Computed values

BaRu₂Xe₅F₂₂ (#69) by r2SCAN → gap slope with pressure -44.8 meV/GPa, theoretical gap slope with log volume 0.79 eV, theoretical least direct gap slope with log volume 2.83 eV, log moment slope with log volume 0.00, hydrostatic bulk modulus 17.7 GPa
Nb₄InSnC₂ (#187) by r2SCAN → volume 15.8 Å³/atom
Hf₂AlSn₃ (#38) by r2SCAN → mean interband ε2 from 800 to 2500 nm 31
In2SnBr6 (R3) by r2SCAN+rVV10 → distance to the next valence band 0.45 eV